First-principles data

Within r²SCAN, an O atom (bonded to 4 In and 1 Zn; 3.44 Å from the defect) at two interstitial H from a split H2 (charge 0; as one H on metal and a hydroxyl; the metals nearest to either H are Zn at 1.7 Å, Zn at 2.0 Å, In at 2.5 Å, In at 2.6 Å and In at 2.6 Å) in amorphous In-Ga-Zn oxide (In:Ga:Zn = 5:1:3) (remark: not checked against measurements; a learned potential made the glass; with the core hole its sign may differ) is found to have an O 1s binding energy shift without final-state effects, relative to the O average in the defect-free film of -0.04 eV and an initial-state O 1s core-level binding energy shift relative to the same atom in the defect-free structure of 0.16 eV. Within r2SCAN+rVV10, the band of the bend of CH bonded to two C and Ru (mixed with the C-C stretch of CH bonded to two C and Ru; the 3rd highest in wavenumber of 5 such; 5 modes per cell) at the reacting site after the step Ru(EtCp)2 → C14H17Ru* + H* (Ru(EtCp)2 dissociates at a C-H bond of an ethyl's CH3) on clean Ir(111) (1.0 nm² cell) (remark: not checked against measurements; the product may have lower forms) is found to have an integrated IR absorption intensity per cell, polarised along the surface normal of 3.3 km/mol. an O vacancy with extra NH, near the a-La2O3/a-SiO2 interface (0.5 Å into the amorphous La2O3 from interface 1) was studied in r²SCAN (remark: one site in one model; a metastable level in HSE06; the passivant doesn't stay bonded at the defect; includes a wider rearrangement of the stack; its depth differs with its charge; the same calculation in HSE06 missed its lab check), where its ε(-1/-2) − E_VBM, a-La2O3 equals 2.57 eV. Within HSE, the C_{Al}-Y_{Al} associate in α-Al2O3 (in its lowest form at each charge) (remark: not checked against measurements) is found to have a V_rel (q = +1, EF = VBM) of 15.4 Å^3, a defect relaxation volume in charge state +1 at EF = E_CBM of 23.7 Å^3, a change in formation energy per unit tensile biaxial strain in the (001) plane for charge state +1 with the Fermi level at the valence band maximum of -226 meV/%, a strain derivative of the defect formation energy for uniaxial stress along [100] (tensile strain positive), charge state +1, EF at the VBM, minimum over defect orientations of -116 meV/% and a formation energy change per unit tensile strain under [100] uniaxial stress, highest value over orientations, q = +1, EF at the valence band maximum of -42 meV/%. BN in the cubic F-43m structure with 1.56% of the B atoms replaced by Cd (1.3×10²¹ cm⁻³) (periodic array of neutral dopants, at the undoped r2SCAN lattice, no spin-orbit coupling) was studied in TASK on r2SCAN geometries (remark: not checked against measurements; one dopant per cell can't show mixed charge states), where its number of free carriers each dopant contributes to the host bands equals 0.00. lead-doped TiO2 anatase with interstitial hydrogen (1 Pb in place of Ti and 2 H_int in 16 formula units) (lowest arrangement found, stress-free) was studied in GGA-PBEsol (remark: the same calculation in r2SCAN+rVV10 missed its lab check; the rutile cell can't hold a distortion that may lower it; these methods wrongly put other TiO2 phases below rutile), where its E − E_rutile equals -68.7 meV per formula unit. the reactant adduct in the vapor-phase ligand-exchange step ScHCl2 + SiH4 → ScH2Cl + SiH3Cl (singlet) was studied in r2SCAN-D4//ωB97X-D3(BJ) (remark: not checked against measurements), where its H − H(separated reactants) at 298 K equals -38.9 kJ/mol. the reaction MoCp2* → Mo(Cp)* + (Cp)* on Mo/Si-terminated tetragonal MoSi2(110) was studied in harmonic transition-state theory on optB88-vdW//rev-vdW-DF2 (remark: the same calculation in rev-vdW-DF2 missed its lab check on barriers), where its decadic logarithm of the forward rate coefficient in s⁻¹ at 200 °C equals 6.8, its decadic logarithm of the forward rate coefficient in s⁻¹ at 300 °C equals 8.0, its decadic logarithm of the forward rate coefficient in s⁻¹ at 400 °C equals 8.8 and its lg(k_rev/s⁻¹) at 300 °C, site-normalised, unit coverages equals 8.7. Within LAK ΔSCF on r2SCAN geometries, an In atom (neighbours O at 2.07, 2.11, 2.19 and 2.26 Å; H at 1.80 and 2.44 Å; nearest metal Zn at 3.07 Å; 1.8 Å from the defect) at an O vacancy holding two H (charge 0; as two H on metals; the missing O was bonded to 1 In, 1 Ga and 2 Zn; nearest metals In at 2.1 Å, Zn at 2.1 Å, Zn at 2.1 Å, Ga at 2.5 Å and Zn at 3.4 Å) in In-Ga-Zn oxide (amorphous, 1:1:2 metal atomic ratio) (remark: not checked against measurements; a learned potential made the glass) is found to have a core-electron binding energy shift ΔCEBE of In 3d from the In mean in the defect-free film of 0.14 eV. Within ωB97X-D3(BJ), the transition state of the gas-phase ligand exchange MoO2(acac)2 + SiH2I2 → MoO2(acac)I + SiH2IOC(CH3)(CHC(CH3)(O)) (singlet path; acac: acetylacetonate) is found to have an imag. freq. (abs. value) of 23 cm-1 and a total Hirshfeld charge of the reactant 1 fragment of 0.43 e. [MoO(C2H3O2)(OH)2(H2O)2] (solvent: water) (distorted octahedral, doublet, ligand bound by 1 carboxyl O; ligand, in any protonation state: acetate) was studied in B3LYP-D4/C-PCM with no outer waters, where its Mo–O(carboxyl) bond length equals 2.064 Å, its Mo–O_oxo distance equals 1.688 Å, its smallest Mo–O bond length to a hydroxido ligand equals 1.916 Å, its largest Mo–O(hydroxido) bond distance equals 1.941 Å, its minimum Mo–O(H2O) bond distance equals 2.212 Å and its longest Mo–O(aqua) distance equals 2.407 Å. Within HSE06 on r2SCAN geometries, an O atom (bonded to 2 In and 1 Ga; 2.65 Å from the defect) at an O vacancy holding two H (charge 0; as two H on metals; the missing O was bonded to 1 In and 2 Ga; nearest metals Ga at 2.1 Å, In at 2.1 Å, Ga at 2.4 Å, Ga at 3.2 Å and In at 3.7 Å) in In-Ga-Zn oxide (amorphous, 3:2:1 metal atomic ratio) (remark: such values missed their lab check; a learned potential made the glass) is found to have a ¹⁷O quadrupolar coupling constant C_Q of 5.84 MHz. Within PBE0-D3(BJ)/SMD//B3LYP-D4, the aqueous cleavage of the Ge-Ge bond of Ge(OH)F2-GeH3 (a cluster model of germanium) by OH⁻ (3 further explicit waters, etchant at 1 mol/L, associative path) (remark: this method missed its lab check; the change with temperature is unreliable; ωB97M-V's barriers for Ge and SiGe are far above those from measured etch rates) is found to have a per-bond log10 TST rate (rate in s⁻¹) for 1 M etchant at T = 80 °C of -5.0. Within RPBE//r2SCAN+rVV10, H-terminated Ge(111) (one H per top Ge atom) with 4.8 HCl per nm² adsorbed (1.25 nm² cell) (remark: a rebuilt layer, which a real surface needn't reach; r2SCAN+rVV10 missed its lab check on level shifts) is found to have a ΔV_vac relative to the unmodified surface, referenced to the bulk-like potential in the slab interior of 0.75 eV. gaseous ScEt2(NH2)⁺ (doublet, cation of: amidodiethylscandium) was studied in ωB97X-D3(BJ), where its shortest centre–ligand Sc–C bond distance equals 2.094 Å, its maximum Sc–C distance (central atom to ligand) equals 2.523 Å, its Sc–N interatomic distance equals 1.931 Å, its C-Sc-C bond angle equals 118 °, its smallest angle between Sc–C and Sc–N bonds at the same Sc atom equals 114 ° and its largest C–Sc–N bond angle equals 125 °. Cd on Ga's site next to Cd on Ga's site in wurtzite GaN (P63mc) (net spin 1 μB at charge -1 and 0 μB at charge -2) was studied in r2SCAN + one-dimensional multiphonon theory with HSE06 coupling (remark: the pair isn't bound at some charges; other routes probably dominate; such values missed their lab check badly, and real capture can be far faster), where its direct multiphonon-emission cross section for valence-band hole capture at 300 K, q = -2 equals 5.4e-17 cm².